Calculated properties

compound; functional; remark; result
glassy tantalum yttrium zirconium oxide (Ta0.8Y0.14Zr0.06O2.33); r²SCAN+rVV10; "a learned potential made the glass; this method failed its lab check; its conductivities tend to be low"; k_AF (T = 600 K) 0.797 W/(m K)
glassy Se-Te-Ge-As (29 at.% Te, 24 at.% Ge and 7 at.% As, balance Se); r²SCAN+rVV10; "a learned potential made the glass; this method failed its lab check; its conductivities tend to be low"; k_AF (T = 600 K) 0.129 W/(m K)
glassy SiAlHfON (14.5 at.% Si, 11.2 at.% Al, 10.5 at.% Hf, 57.4 at.% O and 6.4 at.% N); r²SCAN+rVV10; "a learned potential made the glass; this method failed its lab check; its conductivities tend to be low"; "k_AF (T = 100 K) 0.352 W/(m K); k_AF (T = 150 K) 0.498 W/(m K); k_AF (T = 200 K) 0.608 W/(m K); k_AF (T = 250 K) 0.690 W/(m K); k_AF (T = 400 K) 0.836 W/(m K); k_AF (T = 500 K) 0.887 W/(m K)"
amorphous Si87Mg13 oxynitride with 43% N; r²SCAN+rVV10; "a learned potential made the glass; this method failed its lab check; its conductivities tend to be low"; k_AF (T = 600 K) 1.39 W/(m K)